According to HSE06, a (11-20)-oriented surface of Zr$_3$NbGa$_2$C$_2$ (space group P3m1, trigonal) (slab thickness = 4.9 Å) has a density of states within about 0.2 eV of the Fermi level of 0.404 states/eV per atom.

According to MGGAC, a (100)-oriented surface of ScFeC$_2$ (space group P4/nmm, tetragonal) (slab thickness = 9.9 Å) has a density of states within about 0.2 eV of the Fermi level of 0.309 states/eV per atom, a spin polarisation near the Fermi level of -19.67 % and a largest spin moment on one atom of 2.958 μB.

According to LDA, a (100)-oriented surface of MgIrZn$_2$ (space group I4/mmm, tetragonal) (slab thickness = 5.7 Å) (remark: doubtful) has a density of states within about 0.2 eV of the Fermi level of 0.460 states/eV per atom.

According to r²SCAN, a (110)-oriented surface of Ag$_8$In$_2$Sn (space group C2/m, monoclinic) (slab thickness = 8.1 Å) has a density of states within about 0.2 eV of the Fermi level of 0.317 states/eV per atom.

At the HSE06 level, the (110) surface of Ti2NbZn3 (space group P4/mmm) (6.0 Å film) shows a density of states within about 0.2 eV of the Fermi level of 0.851 states/eV per atom.

According to HSE12s, a (110)-oriented surface of Sc$_3$Au$_2$Cu (space group P4/mmm, tetragonal) (slab thickness = 9.4 Å) has a density of states within about 0.2 eV of the Fermi level of 0.680 states/eV per atom.

At the HSE06 level, the (11-20) surface of TiAgIn (space group P63/mmc) (4.6 Å film) shows a density of states within about 0.2 eV of the Fermi level of 0.709 states/eV per atom.

According to HSE06, a (110) film of BaGa2Al4 (about 9 Å thick (on the ordered crystal's own axes)) (remark: doubtful) has a density of states within about 0.2 eV of the Fermi level of 0.293 states/eV per atom.

At the HSE06 level, a (001)-oriented surface of Ta$_3$Mo (space group P4/nmm, tetragonal) (slab thickness = 13.0 Å) shows a density of states within about 0.2 eV of the Fermi level of 0.628 states/eV per atom.

According to PBEsol, a (110)-oriented surface of Ca$_5$Ga (space group P4/mmm, tetragonal) (slab thickness = 5.3 Å) has a density of states within about 0.2 eV of the Fermi level of 1.075 states/eV per atom.

According to r²SCAN, a (101)-oriented surface of EuRu$_2$As$_2$ (space group I4/mmm, tetragonal) (slab thickness = 11.6 Å) has a density of states within about 0.2 eV of the Fermi level of 0.880 states/eV per atom, a spin polarisation near the Fermi level of 43.85 % and a largest spin moment on one atom of 6.483 μB.

At the r²SCAN+SOC level, a (100)-oriented surface of ZrAsS (space group Immm, orthorhombic) (slab thickness = 7.2 Å) shows a density of states within about 0.2 eV of the Fermi level of 0.242 states/eV per atom.

According to r²SCAN-L, a (110)-oriented surface of RuNi$_4$Ga$_5$ (space group P4/mmm, tetragonal) (slab thickness = 4.2 Å) has a density of states within about 0.2 eV of the Fermi level of 0.728 states/eV per atom.

At the r²SCAN level, a (010)-oriented surface of CaPdGe (space group P2$_1$/c, monoclinic) (slab thickness = 5.7 Å) shows a density of states within about 0.2 eV of the Fermi level of 0.567 states/eV per atom.

At the r²SCAN level, a (11-20)-oriented surface of SrCu$_3$ (space group R-3m, rhombohedral) (slab thickness = 6.2 Å) shows a density of states within about 0.2 eV of the Fermi level of 0.363 states/eV per atom.

According to r²SCAN, a (110)-oriented surface of Ru$_2$Rh$_2$NiAl$_5$ (space group P4mm, tetragonal) (slab thickness = 6.3 Å) has a density of states within about 0.2 eV of the Fermi level of 0.471 states/eV per atom.

According to r²SCAN+SOC, a (110)-oriented surface of Ti$_3$InAl$_2$ (space group P4/mmm, tetragonal) (slab thickness = 8.1 Å) has a density of states within about 0.2 eV of the Fermi level of 1.066 states/eV per atom.

According to r²SCAN+rVV10, a (110)-oriented surface of Zr$_5$In$_3$ (space group Fmmm, orthorhombic) (slab thickness = 10.2 Å) has a density of states within about 0.2 eV of the Fermi level of 1.175 states/eV per atom.

According to PBEsol, a (110)-oriented surface of MoPt$_2$ (space group Immm, orthorhombic) (slab thickness = 11.3 Å) has a density of states within about 0.2 eV of the Fermi level of 0.803 states/eV per atom.

At the HSE06 level, a (010)-oriented surface of TiAlNb$_2$C$_4$ (space group C2/m, monoclinic) (slab thickness = 7.7 Å) shows a density of states within about 0.2 eV of the Fermi level of 0.226 states/eV per atom.

At the r²SCAN level, the (10-10) surface of VAl5 (space group P6322) (4.2 Å film) shows a density of states within about 0.2 eV of the Fermi level of 0.491 states/eV per atom and a largest spin moment on one atom of 2.449 μB.

At the PBEsol level, the (110) surface of Mg2Sc3Ni2 (space group Cmmm) (3.6 Å film) shows a density of states within about 0.2 eV of the Fermi level of 1.357 states/eV per atom, a spin polarisation near the Fermi level of 13.14 % and a largest spin moment on one atom of 0.735 μB.

According to rev-vdW-DF2, a sheet of MoReS4 (space group C2/m) (1 layer) has a density of states within about 0.2 eV of the Fermi level of 0.353 states/eV per atom.

At the PBEsol level, a (100)-oriented surface of Ba$_3$Pd$_7$In$_2$ (space group C2/m, monoclinic) (slab thickness = 14.0 Å) shows a density of states within about 0.2 eV of the Fermi level of 0.483 states/eV per atom.